Computed values

| crystal | space group | method | result |
|---|---|---|---|
| TiCu3LiS4 | P-43m | r²SCAN shifted to the HSE06 gap | RI (long-wavelength limit) 2.51; high-frequency dielectric constant 6.30; index of refraction at 589 nm 2.73; Abbe number Vd 7.7; direct absorption onset at α = 1 μm⁻¹ 3.05 eV; calculated onset energy in excess of the band gap Eg 0.47 eV |
| In3ScS6 | R3 | r²SCAN shifted to the HSE06 gap | RI (long-wavelength limit) 2.72; high-frequency dielectric constant 7.39; index of refraction at 589 nm 3.01; birefringence Δn at long wavelengths 0.028; 589 nm birefringence 0.029; direct absorption onset at α = 1 μm⁻¹ 2.47 eV |
| Ca2GeS4 | Fddd | r²SCAN+rVV10 shifted to the HSE06 gap | RI (long-wavelength limit) 2.16; high-frequency dielectric constant 4.65; index of refraction at 589 nm 2.24; birefringence Δn at long wavelengths 0.063; 589 nm birefringence 0.077; Abbe number Vd 19 |
| NpO2(CO3) | Imm2 | r²SCAN+rVV10 shifted to the HSE06 gap | RI (long-wavelength limit) 1.80; high-frequency dielectric constant 3.25; index of refraction at 589 nm 1.83; birefringence Δn at long wavelengths 0.116; 589 nm birefringence 0.109; Abbe number Vd 41 |
| CrMnSbF6 | C2/c | r²SCAN+U shifted to the HSE06 gap | RI (long-wavelength limit) 1.66; high-frequency dielectric constant 2.75; index of refraction at 589 nm 1.73; birefringence Δn at long wavelengths 0.095; 589 nm birefringence 0.111; direct absorption onset at α = 1 μm⁻¹ 2.38 eV |
| 2H-WTe2 | - | r²SCAN+rVV10 shifted to the HSE06 gap | RI (long-wavelength limit) 3.77; high-frequency dielectric constant 14.2; index of refraction at 589 nm 4.49; birefringence Δn at long wavelengths 0.746; 589 nm birefringence 1.033; direct absorption onset at α = 1 μm⁻¹ 1.36 eV |
| Ti2ON2 | P1 | r²SCAN shifted to the HSE06 gap | RI (long-wavelength limit) 2.99; high-frequency dielectric constant 8.95; index of refraction at 589 nm 3.33; birefringence Δn at long wavelengths 0.078; 589 nm birefringence 0.135; direct absorption onset at α = 1 μm⁻¹ 2.39 eV |
| tetragonal NbYO4 | - | r²SCAN shifted to the HSE06 gap | RI (long-wavelength limit) 2.08; high-frequency dielectric constant 4.34; index of refraction at 589 nm 2.12; birefringence Δn at long wavelengths 0.081; 589 nm birefringence 0.088; Abbe number Vd 38 |